Simulation summary

At the DFT-r2SCAN level, Zr$_8$Co$_2$N [C2/m] shows a shortest center-to-vertex distance in the Zr coordination polyhedron of 2.240 Å and a d$_{max}$ from Zr to its first coordination shell of 2.603 Å.